DFT results

PBEsol on r2SCAN geometries predicts that Nb-for-Zr substitution in amorphous Zr₄₁Si₁₁N₄₈ (mean over sites) (remark: not checked against measurements; a learned potential made the glass; the electronic state varies in some hops; sites were chosen for an easy hop of the host's atom) has a vacancy-hop activation energy relative to Zr self-diffusion (migration barrier difference minus binding energy) of 0.07 eV.